With WC, we obtain for ScHf3C2Se2 (space group P3m1) (remark: doubtful: it includes the strain energy of another functional's geometry) a formation enthalpy of -1.26 eV per atom. With PET-OMat-S (machine-learned potential), we obtain for PbSnTe2 (space group Pmm2) a formation enthalpy of -0.35 eV per atom.